{"formula": "NbPd2Pt", "sg": "Pmmn", "case": "(102) slab", "xc": "r²SCAN", "work function Φ [eV]": 4.73}
{"formula": "TaS", "sg": "P-6m2", "case": "(0001) slab", "xc": "r2SCAN+rVV10", "work function Φ [eV]": 5.21}
{"formula": "Hf3Pb", "sg": "I4/mmm", "case": "(112) surface", "xc": "r²SCAN", "work function Φ [eV]": 4.08}
{"formula": "Y3GaN2", "sg": "P63/mmc", "case": "(10-10) slab", "xc": "r²SCAN", "work function Φ [eV]": 2.55}
{"formula": "Hf3Re", "sg": "Immm", "case": "(010) surface", "xc": "r²SCAN", "work function Φ [eV]": 4.35}
{"formula": "Ni3Pt2", "sg": "P-1", "case": "(102) slab", "xc": "r²SCAN", "work function Φ [eV]": 5.03}
{"formula": "Nb10Ge6C", "sg": "P-31m", "case": "(0001) slab", "xc": "r²SCAN", "work function Φ [eV]": 3.54}
{"formula": "Ni5IrGa2", "sg": "Pbam", "case": "(201) surface", "xc": "r²SCAN", "work function Φ [eV]": 4.83}
{"formula": "CaBe2Ge2-type LaPt2Ge2", "case": "(201) slab", "xc": "r2SCAN+rVV10", "work function Φ [eV]": 3.57}
{"formula": "L12 Pt3Ag", "sg": "Pm-3m", "case": "(111) slab", "xc": "r²SCAN", "work function Φ [eV]": 5.33}
{"formula": "Y11Ni4In9", "sg": "Cmmm", "case": "(120) surface", "xc": "r²SCAN", "work function Φ [eV]": 3.59}
{"formula": "Nb3GaC", "sg": "Cmcm", "case": "(130) slab", "xc": "r²SCAN", "work function Φ [eV]": 4.39}